Calculated properties

Within PBEsol ΔSCF on r2SCAN+rVV10 geometries, a surface Zn atom (bonded to 3 O, and to C of the adsorbate; level with the adsorbate-free surface's top heavy atom) beside the adsorbed product of the step AlMe3 → AlMe2* + Me* on bare wurtzite ZnO(10-10) (coverage 0.75 per nm²) (remark: its lab check passed, but had no case like this; its calibration, in a metal, may not carry over; the product may have lower forms) is found to have a core-level Zn 2p3/2 binding energy (from the vacuum level of the adsorbate-free surface, calibrated to one measured line) of 1026.86 eV.